Computed values

Task: estimate the DFT (PBEsol) result for PdRuP [F-43m, no. 216].
Answer: bulk modulus 236 GPa